DFT results

formula; system; method; remark; result
α-cristobalite SiO2(101) with 4.9 single silanols per nm²; band of the Si-O stretch of O bonded to Mo and Si (one mode per cell) at the reacting site after the step O-H* + Mo(NtBu)2(NMe2)2 → O-Mo(NtBu)2(NMe2)* + HNMe2, 1.6 nm² cell; GGA-PBEsol; "not checked against measurements; the product may have lower forms; rough, from few k-points"; IR band intensity per simulation cell (sum over both field directions parallel to the surface) 160 km/mol
fully passivated Si(100)-2×1 with one NH2 on each dimer atom along one side of the row and one H on each along the other; band of the antisymmetric N-H stretch of NH2 bonded to Si (4 modes per cell) at the reacting site before the step N-H* + HfCl4 → N-HfCl3* + HCl, 1.2 nm² cell; r2SCAN+rVV10; "not checked against measurements; this method's intensities are noisy on Si and Ge, and weak ones by twofold or more"; absolute IR intensity A per cell (E-field perpendicular to the surface) 3.3 km/mol